AsSiTa [P4/nmm, #129] by r²SCAN, from the optical spectrum -> plasma frequency ωp of the free electrons 2.85 eV
Nb₂S₈TaW [Imm2, #44] by r²SCAN, from the optical spectrum -> plasma frequency ωp of the free electrons 2.49 eV